[r2SCAN with HSE06 band edges] t-zirconium(IV) oxide, Se_O (remark: the carriers may be the host's own): ZPL energy for hole capture by the -2 charge state = 5.05 eV, structural relaxation energy after a defect of charge -2 captures a hole = 0.69 eV, ⟨ħω⟩ (h⁺ capture, initial q = -2) = 58 meV, classical hole capture barrier from the configuration coordinate diagram (initial charge -2) = 6.83 eV, FWHM at room temperature of the luminescence from hole capture by a centre of charge -2 = 0.53 eV
[r2SCAN with HSE06 band edges + a polaron self-interaction correction] monoclinic InAl7N8 [#8], Be_In, atomically ordered alloy (remark: this method missed its lab check on levels): E_ZPL (electron capture, initial charge 0) = 3.21 eV, Franck–Condon shift for electron capture at charge 0 = 1.07 eV, mean phonon energy ħω for electron capture at q = 0 = 63 meV, lower bound on the HR factor for electron capture at charge 0 = 16.9, classical barrier for nonradiative electron capture in the 0 charge state = 1.07 eV, photoluminescence linewidth at room temperature for recombination of a conduction-band electron with the defect in charge state 0 = 0.67 eV
[DD-RSH-CAM] diamond (carbon), Fe_i (remark: a lower state may be missing; this method missed its lab check on levels): E_ZPL (electron capture, initial charge +1) = 4.01 eV, Franck–Condon shift for electron capture at charge +1 = 0.13 eV, mean phonon energy ħω for electron capture at q = +1 = 83 meV, lower bound on the HR factor for electron capture at charge +1 = 1.6, classical barrier for nonradiative electron capture in the +1 charge state = 29.26 eV, PL band maximum ħω_max for radiative capture of a CBM electron in charge state +1 = 3.88 eV
[HSE06 hybrid DFT] C-type yttrium sesquioxide, Nb_Y, 8a site, CN = 6 (O), d_avg = 2.28 Å: ZPL energy for hole capture by the +1 charge state = 3.61 eV, structural relaxation energy after a defect of charge +1 captures a hole = 1.15 eV, ⟨ħω⟩ (h⁺ capture, initial q = +1) = 70 meV, lower bound on the HR factor for hole capture at charge +1 = 16.5, classical hole capture barrier from the configuration coordinate diagram (initial charge +1) = 1.32 eV, emission maximum assuming radiative hole capture by a center of charge +1 = 2.46 eV